Simulation summary

With DFT-PBEsol, we obtain for a neutral In-on-Ga antisite in Hf2Pd2Cu2InGa (P-4m2) (32-atom cell) a density of states within about 0.4 eV of the Fermi level of 0.380 states/eV per atom. With r2SCAN+rVV10, we obtain for a neutral Co-on-Ni antisite in Zr4CoNi (I422) (24-atom cell) a density of states within about 0.4 eV of the Fermi level of 1.131 states/eV per atom. With DFT-HSE06, we obtain for a neutral Zn-site vacancy (V_Zn) (5-fold site) in Ba2Au4Zn3Ga (P-4m2) (30-atom cell) a density of states within about 0.4 eV of the Fermi level of 0.374 states/eV per atom. With r2SCAN+SOC, we obtain for a neutral Pt-on-Rh antisite in Ca6RhPt (P-31c) (32-atom cell) a density of states within about 0.4 eV of the Fermi level of 0.549 states/eV per atom. With DFT-HSE06, we obtain for In2HfCl2Br4 (C2/m) a volume of 33.5 Å³/atom. Calculations on a neutral Ni-site vacancy (V_Ni) (5-fold site) in YNi3Si3 (I4/mmm) (28-atom cell, from the pure elements) with r2SCAN-L (remark: doubtful: it includes the strain energy of another functional's geometry) yield a formation energy of 2.02 eV. With DFT-r2SCAN, we obtain for Bi substituting for In in Ti3InN (Pm-3m) (1 in 8) (remark: doubtful: the cells may be in different spin or electronic states, so their differences needn't come from the stated change) a substitution energy of 0.87 eV. With DFT-PBEsol, we obtain for ZrVMoGe2 (Pmc2_1) a longitudinal speed of sound in a polycrystal of 6.111 km/s, a transverse speed of sound in a polycrystal of 3.414 km/s and an elastic Debye temperature of 450.3 K. Calculations on a neutral Ag-site vacancy (V_Ag) (site 2 of 2) in Mg5LaAg4 (P4/mmm) (40-atom cell, from the pure elements) with TM (remark: doubtful: it includes the strain energy of another functional's geometry) yield a formation energy of 0.96 eV. Calculations on Sr2CdPAs (Cmc2_1) with DFT-r2SCAN yield a volume of 28.1 Å³/atom. Calculations on Pb substituting for Ni in L10 NiFe (P4/mmm) (1 in 16) with DFT-PBEsol (remark: doubtful) yield a net spin moment of the cell of 49.62 μB. With r2SCAN+D3(BJ), we obtain for vanadium replacing W (next to 5 S and 1 Te) in a sheet of ordered WS1.5Te0.5 (1 in 12) (remark: doubtful) an ionization energy of 5.83 eV. With PET-OMat-S (machine-learned potential), we obtain for 1T-palladium diselenide(11-20) surface (7.5 Å film) a surface energy of 0.65 J/m2. Calculations on Mg replacing Si (Mg_Si) (site 3 of 3) in 6H-silicon carbide (1 in 24) with DFT-r2SCAN yield a lattice constant a of 3.091 Å, a lattice constant c of 15.21 Å, a mean distance from the doped site to its 4 nearest neighbours of 2.102 Å and a change in volume per atom of 1.444 %. With DFT (LDA), we obtain for ordered Sc0.625Al0.375N (R-3m) (remark: doubtful: it includes the strain energy of another functional's geometry) a formation energy of -2.05 eV/atom. Calculations on an isolated sheet of SbAsO3 with HISS yield a computed widest gap near the Fermi level of 5.796 eV and a computed gap between filled and empty levels of 5.796 eV. With DFT-HSE06, we obtain for TiCoGe2(100) surface (P4/nmm) (5.5 Å film) a work function of 4.40 eV. With DFT-r2SCAN, we obtain for a neutral Ni-site vacancy (V_Ni) (8-fold site) in Ni6AuCu2Sn3 (I4/mmm) (24-atom cell) a mean outward shift of the defect site's first shell of neighbours of -0.086 Å and a largest shift of a host atom of 0.127 Å. Calculations on FeCoSn4(100) surface (I422) (12.6 Å film) with PET-OMat-S (machine-learned potential) yield a surface energy of 0.74 J/m2. With BLYP, we obtain for Sc2IrNi2Pt (C2/m) a density of states within about 0.4 eV of the Fermi level of 0.870 states/eV per atom. With SG4, we obtain for a thin film exposing the (11-20) face of HgAsP (about 9 Å thick (on the ordered crystal's own axes)) an ionization energy of 4.48 eV. With r2SCAN+D3(BJ), we obtain for Ta replacing Zr (Ta_Zr) (site 2 of 4) in ordered ZrS1.75Se0.25 (P3m1) (1 in 12) a lattice constant a of 3.656 Å, a lattice constant c of 23.55 Å, a mean distance from the doped site to its 6 nearest neighbours of 2.539 Å and a change in volume per atom of -1.432 %. Calculations on Au replacing Ni (Au_Ni) in Sc2RuNi (P4/mmm) (1 in 8) with N12 yield a density of states within about 0.4 eV of the Fermi level of 0.471 states/eV per atom. Calculations on PbGe2Br6 (R-3m) with DFT-HSE06 yield a computed widest gap near the Fermi level of 2.872 eV and a computed gap between filled and empty levels of 2.872 eV. With SG4, we obtain for V6Ga2C(101) surface (I4/mmm) (8.8 Å film) a computed band gap of 0.00 eV. Calculations on the (100) surface of B19 TiPd (Pmma) (13.6 Å film) with HSE12s yield a density of states within about 0.2 eV of the Fermi level of 0.801 states/eV per atom. Calculations on Mn substituting for Cd in chalcopyrite CdSnAs2 (I-42d) (1 in 8) with DFT-HSE06 (remark: doubtful: it includes the strain energy of another functional's geometry) yield a substitution energy of -0.26 eV. Calculations on a neutral He interstitial in CaPb2Te3 (P-3m1) (24-atom cell, from the pure elements) with DFT-HSE06 (remark: doubtful: it includes the strain energy of another functional's geometry) yield a formation energy of 0.77 eV. Calculations on the (110) surface of Nb2Ni2GeSi (Pmc21) (9.8 Å film) with vdW-DF-cx yield a density of states within about 0.2 eV of the Fermi level of 0.767 states/eV per atom. With DFT-r2SCAN, we obtain for Sn replacing Mo (Sn_Mo) in wolframite-type zinc molybdate (1 in 4) (remark: doubtful) a computed widest gap near the Fermi level of 1.975 eV. Measurements on undoped ZnMoO4 (wolframite, P2/c) find a band gap of 3.22 eV. Calculations on In replacing Mg (In_Mg) in magnesium aluminate spinel (1 in 8) with DFT-HSE06 (remark: doubtful: it includes the strain energy of another functional's geometry) yield a substitution energy of 5.87 eV. Calculations on the (010) surface of MgCdSe2 (Cm) (8.5 Å film) with HISS+SOC yield a computed smallest direct gap of 3.240 eV.